First-principles data

Task: estimate the HISS result for a single Cl-for-O substitution in a low-density model of amorphous InGaZnO₄ at 4.75 g/cm³ (at an O site originally bonded to Zn at 2.06 Å, In at 2.07 Å, In at 2.09 Å, Fermi level at the conduction band minimum, against ½Cl2 and ½O2) (remark: a learned potential made the glass; not checked against measurements; one site in one model; the ion has left its site, so it's more like an interstitial near a neutral vacancy).
Answer: formation energy (charge -1) 0.65 eV